{"formula": "CaSc2MoO6", "sg": "R3", "xc": "HSE", "largest on-site spin moment [Bohr magnetons]": 1.643}